ωB97M-V//ωB97X-D3(BJ) gives the reactant complex (RC) of the oxidative addition Pt(CH3)2(g) + PH3(g) → PtH(CH3)2(PH2)(g) (singlet state) (remark: not checked against measurements; strong spin-orbit coupling is left out) a relative enthalpy at 298 K (vs. separated reactants) of -117.0 kJ mol⁻¹.